Relaxed structures from a DFT study of Si on Al's site near the interface of amorphous Al2O3 on amorphous InGaZn4O7

They can include metastable forms and reference structures, such as a clean host or a free molecule. Learned potentials proposed many of the starting structures, and made any amorphous part.

A periodic cell (Al51Ga11In11O155SiZn44, charge +1), relaxed in r2SCAN:
273
Lattice="11 0 0 0 11 0 0 0 25.5228" pbc="T T T"
Al 3.634 1.351 0.022
Zn 3.547 4.365 0.044
Zn 0.573 1.333 0.19
O 5.496 3.853 0.173
O 8.587 7.759 0.189
Al 10.7 4.566 0.341
Zn 2.27 6.957 0.369
Zn 5.108 8.64 0.393
Ga 6.658 0.502 0.519
Zn 10.54 7.89 0.452
O 7.032 9.735 0.582
In 7.591 5.827 0.679
O 3.223 8.837 0.79
Zn 8.62 2.321 1.415
O 2.999 5.587 1.435
O 6.024 7.203 1.446
O 3.938 1.879 1.686
O 10.43 1.564 1.816
O 6.876 1.37 2.126
O 7.757 3.993 2.063
O 10.861 4.461 2.133
O 0.88 7.595 2.1
In 7.755 8.457 2.13
In 5.7 3.196 2.271
Zn 4.466 6.516 2.381
Zn 1.358 5.69 2.574
O 8.705 6.601 2.581
Zn 2.374 8.891 2.613
Zn 10.683 10.897 2.755
Ga 3.049 0.959 3.032
O 9.545 9.354 2.973
O 1.661 10.679 3.013
Zn 0.327 2.774 3.169
O 4.863 4.876 3.326
Zn 10.485 7.667 3.523
In 8.931 4.813 3.648
O 3.796 7.906 3.623
O 6.958 9.596 3.659
O 2.154 2.42 3.813
O 4.388 10.987 3.82
Zn 6.303 0.632 3.86
O 5.494 2.518 4.375
O 1.945 5.464 4.447
Zn 5.278 8.943 4.435
Ga 8.65 10.021 4.617
O 10.188 3.367 4.708
In 3.424 3.84 4.659
O 10.281 0.178 4.777
Zn 5.737 5.741 4.834
O 0.928 8.394 4.855
O 9.945 6.323 5.051
Zn 2.608 7.298 5.074
Zn 1.058 10.352 5.055
O 7.561 5.008 5.289
O 7.673 0.451 5.366
O 6.346 7.38 5.563
Zn 4.263 0.493 5.702
In 0.367 4.832 5.743
O 8.906 8.658 5.842
Zn 9.418 1.579 5.915
Ga 8.121 6.864 5.915
O 4.637 4.655 6.099
O 2.396 0.2 6.171
In 6.438 3.233 6.186
O 5.073 9.752 6.196
O 1.805 3.572 6.646
In 10.76 7.969 6.589
O 3.242 7.721 6.842
Zn 6.637 10.805 6.908
O 5.373 1.458 7.012
Zn 1.502 1.641 6.989
O 8.192 2.467 7.172
Zn 5.309 8.144 7.23
O 0.558 6.16 7.434
Zn 2.77 9.591 7.41
O 10.693 1.476 7.596
O 0.776 9.391 7.633
O 8.7 6.864 7.745
Zn 4.668 5.128 7.974
O 6.237 4.043 8.225
Zn 2.31 6.818 8.243
Ga 1.962 3.836 8.499
O 5.577 6.771 8.534
O 6.74 9.665 8.459
Zn 4.239 1.177 8.552
Zn 9.705 2.863 8.558
Zn 0.018 10.839 8.623
O 2.55 2.108 8.831
Zn 7.004 2.354 8.796
Zn 7.285 5.628 8.837
Zn 10.225 5.735 8.916
O 3.817 10.302 8.904
O 3.093 5.126 9.11
In 8.303 8.497 9.118
O 0.398 3.993 9.436
O 8.788 4.472 9.356
O 9.47 10.136 9.698
O 5.678 1.433 9.92
O 2.395 7.658 9.927
O 8.582 2.05 10.141
Zn 5.665 10.255 10.089
O 10.418 7.125 10.258
O 1.114 10.97 10.262
O 7.501 7.08 10.421
Zn 5.495 7.293 10.392
In 2.809 9.605 10.661
Ga 8.524 0.354 10.831
In 2.128 1.699 10.89
Ga 8.4 3.718 11.104
Ga 1.046 7.261 11.077
Zn 3.424 5.162 11.171
O 4.733 8.858 11.228
Zn 10.726 9.896 11.329
Ga 5.353 2.527 11.353
O 3.635 3.226 11.439
O 6.588 3.916 11.383
Zn 0.333 4.438 11.364
O 7.113 10.423 11.399
O 3.505 0.352 11.708
Zn 8.945 6.943 11.734
O 9.554 4.967 11.886
O 4.884 6.159 11.948
O 1.149 8.812 12.049
O 0.652 2.627 12.114
O 1.631 5.776 12.117
O 9.748 0.33 12.24
O 9.338 8.647 12.615
Zn 6.405 5.327 12.784
Ga 10.16 1.891 13.028
O 8.519 2.743 12.993
Zn 4.663 7.885 12.961
Zn 7.67 9.57 13.039
O 5.597 1.702 13.121
Al 4.071 0.619 13.326
O 7.937 6.249 13.64
Zn 10.901 8.706 13.716
Zn 1.653 3.046 13.801
Zn 9.487 5.198 13.879
O 2.948 7.637 13.886
Al 1.992 6.151 14.008
O 3.048 1.771 14.084
Ga 7.104 2.411 14.135
Zn 4.346 3.263 14.116
O 6.238 8.369 14.064
O 2.832 4.571 14.254
O 4.179 10.115 14.257
O 6.198 4.086 14.361
O 10.913 4.155 14.378
O 0.284 6.899 14.438
O 1.156 9.916 14.648
O 7.151 10.662 14.607
O 10.859 1.631 14.712
Al 2.752 9.126 14.828
Al 7.441 7.373 14.959
Al 5.686 9.807 15.251
Al 0.309 0.151 15.568
O 7.821 1.881 15.788
Al 10.902 3.139 15.781
O 8.776 8.117 15.767
Al 8.078 0.142 15.997
O 9.724 10.497 15.981
Al 5.911 4.81 16.071
O 4.31 5.674 16.128
O 1.783 5.984 16.098
Si 0.308 6.663 16.096
O 1.632 3.157 16.227
O 4.597 3.222 16.159
Al 2.97 4.395 16.18
O 6.718 6.423 16.212
O 5.35 0.203 16.546
O 3.081 8.779 16.466
O 10.057 5.838 16.624
O 6.138 8.871 16.697
O 0.342 8.143 16.923
Al 9.7 8.975 16.916
O 7.431 4.228 16.953
O 0.859 0.669 17.071
Al 4.899 1.792 17.148
O 9.87 3.156 17.139
Al 8.023 2.622 17.467
Al 1.737 2.02 17.59
Al 8.652 5.372 17.569
Al 3.592 6.289 17.633
O 7.724 10.872 17.729
Al 6.425 7.44 17.793
Al 1.966 8.704 17.761
O 3.36 1.51 17.992
O 3.07 4.617 18.015
Al 6.05 10.193 17.969
O 6.245 2.359 18.209
O 5.089 6.493 18.539
O 7.801 6.586 18.56
O 2.474 7.247 18.579
O 9.584 9.407 18.64
O 2.166 10.06 18.832
O 8.936 1.85 18.887
O 1.139 2.923 18.964
Al 10.271 3.107 19.045
O 9.188 4.558 19.116
O 6.033 8.784 19.105
Al 8.981 0.103 19.186
O 5.117 0.1 19.326
Al 3.355 0.291 19.276
Al 2.535 4.141 19.625
Al 5.801 3.074 19.74
O 1.14 5.33 20.047
O 6.508 4.655 20.105
Al 10.028 8.474 20.058
O 4.008 3.071 20.156
Al 8.2 5.617 20.164
Al 5.248 5.882 20.181
O 0.755 8.393 20.153
O 10.695 0.25 20.278
Al 2.03 6.987 20.322
Al 1.181 10.141 20.438
O 9.377 6.962 20.475
O 7.819 10.832 20.537
O 3.591 5.551 20.643
Al 5.09 8.603 20.589
Al 6.155 0.299 20.849
O 2.488 0.378 20.81
O 10.516 3.053 20.911
O 3.35 8.31 20.967
O 5.992 2.027 21.152
O 5.902 7.131 21.241
Al 0.517 4.418 21.403
Al 10.755 1.459 21.648
O 9.527 9.166 21.63
O 5.347 9.954 21.666
Al 4.376 2.579 21.872
O 2.14 3.804 21.984
O 8.366 5.552 22.038
O 1.848 6.647 22.136
Al 9.044 7.297 22.199
Al 8.457 10.496 22.219
O 0.976 10.044 22.378
O 9.261 1.147 22.528
Al 3.281 5.322 22.511
Al 2.376 0.302 22.594
O 4.009 1.115 22.778
O 4.729 4.064 22.817
Al 2.996 8.057 22.751
O 1.095 1.617 22.899
O 6.877 0.298 23.004
O 10.771 4.827 22.966
O 7.658 7.92 23.045
Al 5.997 7.207 23.128
O 4.226 6.807 23.168
O 10.454 7.492 23.286
O 7.551 3.372 23.411
Al 8.945 4.585 23.356
Al 10.648 9.299 23.398
Al 5.105 10.542 23.393
O 3.287 9.826 23.489
Al 7.919 1.654 23.559
Al 1.645 3.256 23.732
Al 0.831 6.353 23.662
O 9.005 9.949 23.891
Al 6.042 4.204 24.027
O 2.278 5.071 24.074
O 5.771 8.855 24.111
O 6.545 5.863 24.247
O 1.96 7.853 24.233
Al 7.737 8.898 24.565
O 3.029 2.724 24.713
Al 2.143 9.559 25.014
O 5.066 0.403 25.091
O 0.406 3.151 25.082
O 9.084 4.725 25.139
O 0.322 9.524 25.112
O 8.035 1.471 25.285
O 0.363 6.136 25.434
O 2.191 0.318 25.48

A periodic cell (Al51Ga11In11O155SiZn44, charge +1), relaxed in r2SCAN:
273
Lattice="11 0 0 0 11 0 0 0 25.5228" pbc="T T T"
Al 3.632 1.35 0.037
Zn 3.542 4.365 0.052
Zn 0.565 1.324 0.204
O 5.495 3.86 0.184
O 8.585 7.764 0.193
Al 10.694 4.564 0.346
Zn 2.262 6.966 0.39
Zn 5.104 8.649 0.403
Ga 6.659 0.508 0.519
Zn 10.536 7.896 0.453
O 7.029 9.74 0.589
In 7.588 5.83 0.69
O 3.219 8.84 0.801
Zn 8.627 2.318 1.425
O 2.994 5.585 1.443
O 6.024 7.206 1.446
O 3.94 1.879 1.699
O 10.43 1.555 1.832
O 6.88 1.372 2.129
O 7.756 3.987 2.073
O 10.853 4.458 2.139
O 0.879 7.596 2.094
In 7.755 8.46 2.135
In 5.698 3.19 2.275
Zn 4.468 6.513 2.375
Zn 1.349 5.689 2.574
O 8.702 6.601 2.58
Zn 2.365 8.896 2.632
Zn 10.712 10.895 2.794
Ga 3.049 0.951 3.046
O 9.544 9.361 2.976
O 1.67 10.678 3.04
Zn 0.331 2.771 3.171
O 4.876 4.873 3.322
Zn 10.485 7.672 3.522
In 8.939 4.813 3.647
O 3.801 7.901 3.615
O 6.956 9.586 3.67
Zn 6.321 0.609 3.843
O 2.157 2.425 3.812
O 4.407 10.975 3.806
O 5.463 2.496 4.395
O 1.945 5.459 4.442
Zn 5.251 8.968 4.437
In 3.428 3.845 4.646
Ga 8.656 10.018 4.62
O 10.196 3.366 4.714
O 10.289 0.172 4.798
Zn 5.738 5.763 4.826
O 0.937 8.386 4.833
O 9.946 6.315 5.045
Zn 2.61 7.292 5.06
Zn 1.05 10.342 5.175
O 7.556 5.011 5.279
O 7.669 0.441 5.365
O 6.358 7.393 5.563
Zn 4.324 0.573 5.673
In 0.372 4.835 5.744
O 8.921 8.651 5.835
Zn 9.43 1.582 5.906
Ga 8.132 6.865 5.913
O 4.639 4.667 6.081
O 2.465 0.278 6.151
In 6.447 3.249 6.17
O 5.035 9.773 6.208
In 10.775 7.986 6.581
O 1.818 3.591 6.665
O 3.276 7.724 6.811
Zn 6.642 10.785 6.908
Zn 1.516 1.663 6.981
O 5.413 1.466 7.057
O 8.198 2.472 7.145
Zn 5.37 8.152 7.228
Zn 2.878 9.62 7.345
O 0.566 6.189 7.417
O 0.814 9.524 7.448
O 10.715 1.498 7.592
O 8.691 6.857 7.742
Zn 4.661 5.123 7.95
O 6.224 4.034 8.212
Zn 2.342 6.817 8.191
O 6.755 9.585 8.417
Zn 9.699 2.87 8.523
Ga 1.946 3.839 8.519
O 5.566 6.756 8.528
Zn 4.219 1.206 8.566
Zn 0.068 10.851 8.618
Zn 6.97 2.327 8.748
Zn 7.27 5.631 8.806
O 2.554 2.139 8.919
Zn 10.21 5.742 8.885
O 3.827 10.323 8.91
O 3.092 5.14 9.103
In 8.335 8.463 9.182
O 8.772 4.47 9.295
O 0.373 4.047 9.414
O 9.503 10.138 9.647
O 2.299 7.75 9.817
O 5.687 1.401 9.927
Zn 5.646 10.211 10.028
O 8.551 2.046 10.1
O 10.325 7.168 10.207
O 1.112 10.997 10.287
O 7.487 7.035 10.447
Zn 5.5 7.284 10.38
Ga 8.479 0.329 10.729
In 2.798 9.63 10.66
In 2.127 1.725 10.996
Ga 8.392 3.731 11.015
Ga 0.976 7.308 10.966
Zn 3.457 5.144 11.096
O 4.705 8.84 11.196
O 7.142 10.28 11.29
Ga 5.391 2.48 11.371
O 6.599 3.893 11.37
Zn 0.333 4.407 11.373
Zn 10.72 9.958 11.358
O 3.7 3.245 11.543
O 3.497 0.345 11.754
O 9.54 4.943 11.843
Zn 8.916 6.903 11.799
O 4.867 6.153 11.932
O 1.622 5.815 11.987
O 1.121 8.802 12.02
O 0.607 2.642 12.111
O 9.607 0.32 12.194
Zn 6.382 5.315 12.749
O 9.348 8.601 12.664
Zn 4.731 7.91 12.938
Ga 10.123 1.843 13.018
Zn 7.716 9.614 13.027
O 5.64 1.632 13.106
O 8.523 2.816 13.085
Al 4.08 0.62 13.372
O 7.923 6.164 13.644
Zn 10.929 8.68 13.713
Zn 9.262 4.793 13.819
Al 2.02 6.161 13.758
O 3.015 7.613 13.817
Zn 4.207 3.395 13.943
O 3.09 1.819 14.087
Zn 1.436 2.827 14.15
O 6.291 8.377 14.054
Ga 7.049 2.408 14.159
O 6.098 4.083 14.323
O 2.693 4.62 14.318
O 4.18 10.095 14.293
O 0.037 1.421 14.48
O 10.852 4.146 14.484
O 0.515 6.939 14.527
O 7.17 10.686 14.601
O 1.177 9.811 14.689
Al 2.77 9.047 14.835
Al 7.463 7.331 14.944
Al 5.716 9.818 15.242
Al 0.326 0.113 15.539
O 7.822 1.908 15.801
O 8.789 8.069 15.797
Al 8.09 0.178 15.997
Al 5.83 4.814 16.049
O 9.714 10.495 15.969
O 4.203 5.722 16.148
Si 0.251 6.702 16.131
O 4.586 3.267 16.158
Al 0.085 4.126 16.217
Al 2.985 4.354 16.235
O 6.646 6.435 16.196
O 1.635 3.127 16.262
O 5.349 0.235 16.541
O 1.359 5.584 16.492
O 9.943 5.791 16.508
O 3.032 8.604 16.466
O 6.13 8.899 16.698
O 7.396 4.245 16.916
Al 9.663 9.005 16.933
O 0.289 8.121 16.998
O 0.912 0.506 17.073
Al 4.877 1.826 17.145
O 9.952 3.258 17.206
Al 8.042 2.665 17.451
Al 1.657 1.942 17.569
Al 8.565 5.395 17.576
Al 3.602 6.268 17.717
O 7.726 10.873 17.723
Al 6.392 7.472 17.789
Al 1.956 8.691 17.797
O 3.329 1.521 17.979
Al 6.04 10.229 17.966
O 3.147 4.581 18.08
O 6.238 2.388 18.205
O 5.098 6.507 18.575
O 7.774 6.629 18.558
O 2.454 7.223 18.611
O 9.568 9.425 18.656
O 8.938 1.861 18.856
O 2.231 10.032 18.866
O 1.125 2.897 18.959
Al 10.253 3.129 19.065
O 9.139 4.588 19.128
O 5.996 8.814 19.101
Al 8.975 0.118 19.183
O 5.126 0.146 19.329
Al 3.362 0.328 19.285
Al 5.795 3.076 19.746
Al 2.528 4.094 19.65
O 6.495 4.664 20.123
O 1.131 5.308 20.053
Al 10.021 8.497 20.071
O 4.004 3.04 20.188
Al 8.172 5.646 20.184
Al 5.238 5.886 20.215
O 0.749 8.398 20.15
O 10.703 0.256 20.279
Al 2.014 6.972 20.344
Al 1.197 10.142 20.445
O 9.351 6.989 20.48
O 7.824 10.844 20.543
Al 5.074 8.613 20.594
O 3.586 5.54 20.67
O 2.484 0.399 20.818
Al 6.158 0.309 20.852
O 10.501 3.061 20.92
O 3.342 8.303 20.986
O 6.013 2.039 21.166
O 5.9 7.147 21.251
Al 0.506 4.42 21.423
O 9.532 9.18 21.647
Al 10.757 1.461 21.651
O 5.341 9.967 21.666
Al 4.399 2.57 21.895
O 2.124 3.803 21.996
O 8.36 5.569 22.05
O 1.834 6.641 22.149
Al 9.04 7.31 22.211
Al 8.456 10.506 22.23
O 0.982 10.042 22.38
O 9.26 1.155 22.532
Al 3.274 5.316 22.527
Al 2.376 0.304 22.601
O 4.014 1.11 22.791
O 4.726 4.061 22.835
Al 2.991 8.054 22.766
O 1.091 1.614 22.909
O 6.877 0.301 23.013
O 10.756 4.834 22.979
Al 5.992 7.216 23.14
O 7.653 7.935 23.052
O 4.222 6.803 23.18
O 10.451 7.498 23.295
O 7.546 3.379 23.417
Al 8.934 4.596 23.366
Al 10.647 9.307 23.401
Al 5.101 10.545 23.399
O 3.284 9.826 23.499
Al 7.918 1.662 23.563
Al 1.642 3.249 23.744
Al 0.824 6.354 23.677
O 9.005 9.959 23.903
Al 6.04 4.211 24.04
O 2.27 5.065 24.085
O 5.764 8.861 24.119
O 1.956 7.85 24.246
O 6.547 5.869 24.253
Al 7.737 8.907 24.574
O 3.029 2.721 24.723
Al 2.143 9.561 25.024
O 5.065 0.406 25.1
O 0.4 3.146 25.093
O 9.076 4.726 25.149
O 0.322 9.531 25.114
O 8.034 1.481 25.29
O 0.355 6.134 25.443
O 2.189 0.318 25.494

A periodic cell (Al51Ga11In11O155SiZn44, net moment 1 μB), relaxed in r2SCAN:
273
Lattice="11 0 0 0 11 0 0 0 25.5228" pbc="T T T"
Al 3.631 1.353 0.028
Zn 3.549 4.378 0.056
Zn 0.563 1.335 0.208
O 5.501 3.876 0.172
O 8.574 7.754 0.175
Al 10.687 4.568 0.346
Zn 2.236 6.981 0.415
Zn 5.094 8.639 0.397
Ga 6.65 0.499 0.521
Zn 10.519 7.894 0.467
O 7.02 9.731 0.584
In 7.574 5.812 0.688
O 3.213 8.854 0.8
Zn 8.619 2.307 1.43
O 2.99 5.589 1.442
O 6.009 7.2 1.43
O 3.943 1.873 1.687
O 10.422 1.545 1.816
O 6.872 1.365 2.125
O 7.744 3.975 2.061
O 10.852 4.455 2.133
O 0.884 7.591 2.087
In 7.748 8.444 2.132
In 5.689 3.187 2.282
Zn 4.467 6.504 2.385
Zn 1.351 5.672 2.591
O 8.681 6.579 2.55
Zn 2.373 8.891 2.646
Zn 10.71 10.886 2.781
Ga 3.054 0.951 3.044
O 9.548 9.341 2.965
O 1.672 10.677 3.018
Zn 0.325 2.762 3.171
O 4.871 4.865 3.331
Zn 10.504 7.67 3.529
In 8.933 4.803 3.639
O 3.804 7.897 3.621
O 6.963 9.579 3.666
Zn 6.329 0.602 3.843
O 2.154 2.419 3.802
O 4.411 10.964 3.793
O 5.454 2.48 4.405
Zn 5.251 8.974 4.438
O 1.94 5.461 4.455
Ga 8.666 10.012 4.617
O 10.182 3.348 4.707
In 3.415 3.839 4.677
O 10.298 0.163 4.782
Zn 5.739 5.769 4.829
O 0.958 8.399 4.828
O 9.943 6.33 5.025
Zn 2.619 7.279 5.074
Zn 1.074 10.357 5.146
O 7.558 5.013 5.275
O 7.679 0.438 5.356
O 6.367 7.402 5.56
Zn 4.34 0.597 5.659
In 0.358 4.827 5.758
Zn 9.437 1.594 5.876
Ga 8.146 6.871 5.9
O 8.93 8.666 5.856
O 2.481 0.28 6.139
O 4.655 4.673 6.09
In 6.454 3.258 6.166
O 5.034 9.783 6.21
In 10.799 8.005 6.58
O 1.848 3.589 6.66
O 3.293 7.719 6.823
Zn 6.651 10.787 6.901
Zn 1.519 1.665 6.962
O 5.431 1.467 7.068
O 8.2 2.463 7.136
Zn 5.37 8.145 7.219
Zn 2.903 9.628 7.332
O 0.579 6.204 7.424
O 0.851 9.515 7.479
O 10.723 1.485 7.58
O 8.688 6.846 7.735
Zn 4.666 5.118 7.963
O 6.229 4.026 8.226
Zn 2.349 6.822 8.209
O 6.757 9.602 8.424
Zn 9.705 2.874 8.483
Ga 1.961 3.836 8.517
O 5.573 6.759 8.534
Zn 4.221 1.197 8.558
Zn 0.079 10.85 8.617
Zn 6.961 2.295 8.723
Zn 7.278 5.636 8.773
O 2.564 2.133 8.925
Zn 10.235 5.747 8.88
O 3.839 10.315 8.921
O 3.103 5.131 9.125
In 8.339 8.462 9.138
O 8.787 4.479 9.259
O 0.389 4.034 9.422
O 9.513 10.122 9.66
O 5.684 1.394 9.932
O 2.338 7.723 9.86
Zn 5.659 10.212 10.036
O 8.566 2.042 10.081
O 10.362 7.144 10.239
O 1.118 10.98 10.297
O 7.504 7.052 10.442
Zn 5.514 7.284 10.386
Ga 8.5 0.331 10.725
In 2.811 9.62 10.664
In 2.131 1.715 10.983
Ga 8.393 3.736 10.954
Ga 1.01 7.283 11.004
Zn 3.461 5.132 11.119
O 4.726 8.841 11.22
O 7.139 10.331 11.318
Ga 5.397 2.468 11.376
O 6.615 3.873 11.383
Zn 0.352 4.402 11.367
Zn 10.729 9.924 11.357
O 3.71 3.23 11.581
O 3.483 0.334 11.778
O 9.543 4.916 11.813
Zn 8.936 6.91 11.778
O 4.878 6.149 11.943
O 1.64 5.798 12.037
O 0.633 2.637 12.139
O 1.135 8.789 12.05
O 9.635 0.31 12.193
O 9.361 8.593 12.698
Zn 6.385 5.297 12.751
Ga 10.137 1.831 13.019
Zn 4.743 7.898 12.953
Zn 7.731 9.617 13.013
O 5.623 1.627 13.13
O 8.536 2.788 13.112
Al 4.071 0.6 13.39
O 7.933 6.164 13.619
Zn 10.957 8.645 13.734
Zn 9.226 4.762 13.756
Al 2.039 6.14 13.822
O 3.033 7.596 13.869
Zn 4.24 3.341 13.965
Zn 1.466 2.832 14.111
O 6.328 8.374 14.063
O 3.08 1.768 14.156
Ga 7.06 2.376 14.164
O 6.148 4.063 14.331
O 2.702 4.561 14.301
O 4.207 10.072 14.306
O 0.031 1.441 14.517
O 10.813 4.133 14.455
O 0.478 6.883 14.53
O 7.199 10.686 14.606
O 1.204 9.787 14.741
Al 7.52 7.325 14.933
Al 2.809 9.034 14.88
Al 5.753 9.807 15.24
Al 0.333 0.105 15.547
O 7.794 1.892 15.824
O 8.903 7.914 15.84
Al 8.11 0.173 16.011
Al 5.898 4.812 16.037
O 9.719 10.444 15.964
O 4.578 3.223 16.121
O 4.316 5.674 16.095
Al 10.903 3.923 16.154
Al 3.027 4.373 16.205
O 6.712 6.432 16.183
Si 0.435 6.697 16.165
O 1.562 3.254 16.305
O 1.845 5.977 16.397
O 3.115 8.611 16.522
O 5.344 0.21 16.552
O 10.268 5.637 16.686
O 6.237 8.911 16.689
O 7.465 4.252 16.916
Al 9.708 8.959 16.938
O 0.347 8.129 17.018
O 0.895 0.574 17.067
Al 4.864 1.81 17.129
O 9.867 3.093 17.221
Al 8.003 2.633 17.491
Al 1.651 1.999 17.574
Al 8.638 5.41 17.578
Al 3.511 6.34 17.561
O 7.734 10.916 17.741
Al 6.395 7.458 17.764
Al 1.992 8.71 17.83
O 3.315 1.542 17.971
O 3.162 4.606 18.048
Al 6.054 10.232 17.973
O 6.211 2.409 18.189
O 5.048 6.529 18.487
O 7.792 6.626 18.539
O 9.566 9.425 18.65
O 2.485 7.262 18.656
O 2.216 10.077 18.866
O 8.863 1.881 18.97
O 1.1 2.924 18.968
Al 10.225 3.101 19.106
O 9.172 4.597 19.127
O 5.976 8.813 19.085
Al 8.965 0.123 19.208
O 5.122 0.161 19.332
Al 3.357 0.362 19.294
Al 2.54 4.145 19.618
Al 5.773 3.092 19.736
O 6.479 4.686 20.076
O 1.135 5.326 20.056
Al 5.211 5.913 20.127
Al 10.024 8.508 20.073
O 3.985 3.048 20.173
Al 8.169 5.649 20.172
O 0.75 8.418 20.161
O 10.694 0.268 20.277
Al 2.026 6.987 20.355
O 9.342 7.002 20.468
Al 1.192 10.16 20.454
Al 5.06 8.624 20.585
O 7.805 10.816 20.55
O 3.584 5.549 20.658
O 2.476 0.417 20.828
Al 6.152 0.323 20.87
O 10.502 3.061 20.946
O 3.333 8.324 21.001
O 5.996 2.057 21.156
O 5.883 7.145 21.211
Al 0.523 4.42 21.421
O 9.537 9.189 21.647
Al 10.754 1.458 21.67
O 5.328 9.972 21.662
Al 4.373 2.584 21.887
O 2.137 3.805 22.003
O 8.363 5.566 22.032
O 1.839 6.647 22.153
Al 9.041 7.311 22.202
Al 8.441 10.495 22.234
O 0.966 10.068 22.386
O 9.252 1.144 22.534
Al 3.281 5.321 22.522
Al 2.369 0.316 22.616
O 4.009 1.119 22.787
O 4.725 4.068 22.825
Al 2.994 8.058 22.776
O 1.088 1.627 22.917
O 6.863 0.31 22.993
O 10.76 4.844 22.97
O 7.645 7.947 23.019
Al 5.992 7.212 23.11
O 4.226 6.806 23.17
O 10.451 7.501 23.284
O 7.547 3.38 23.401
Al 8.936 4.598 23.356
Al 10.638 9.31 23.406
Al 5.092 10.543 23.398
O 3.278 9.829 23.497
Al 7.909 1.663 23.56
Al 0.826 6.358 23.679
Al 1.647 3.263 23.752
O 8.989 9.954 23.904
Al 6.041 4.215 24.027
O 2.274 5.075 24.084
O 5.761 8.858 24.107
O 6.557 5.872 24.222
O 1.957 7.853 24.25
Al 7.722 8.895 24.569
O 3.037 2.732 24.721
Al 2.134 9.563 25.026
O 5.06 0.403 25.09
O 0.403 3.157 25.089
O 9.073 4.724 25.136
O 0.312 9.526 25.114
O 8.018 1.477 25.283
O 0.345 6.139 25.436
O 2.182 0.329 25.457
